AlGaAsSb [Pm, #6]; PBEsol+D3(BJ) (remark: doubtful: it includes the strain energy of another functional's geometry); alloy formation enthalpy from the P3m1 parent compounds Ga2AsSb and Al2AsSb 4.534 meV atom⁻¹